intermediate in the aqueous cleavage of the B-O bond of B(OH)F-OSi(OH)3 (a cluster model of borosilicate glass) by two HF, 3 further explicit waters, etchant at 1 mol/L, its parts already together, associative path; at this point: adduct / ωB97M-V/SMD//B3LYP-D4 / Wiberg bond order (WBO) of the boron–oxygen bond to the leaving group: 0.81 / partial charge on the central B from IAO population analysis: 1.04 e / IAO-derived partial atomic charge on the O being displaced: -0.92 e